| Crystal | System | Method | Remark | Work-function modification Δϕ due to the coating [eV] |
|---|---|---|---|---|
| clean Al(111) single-crystal surface | ordered monolayer of the carboxylic acid C12H24O3 (R-COOH → RCOO* + ½ H2, R = 11-hydroxyundecyl), 3.63 molecules per nm², 1 per cell | r2SCAN+rVV10 on rev-vdW-DF2 geometries | this kind of calculation missed its lab check; such changes were mostly too negative; a thicker slab binds a little more weakly | -1.39 |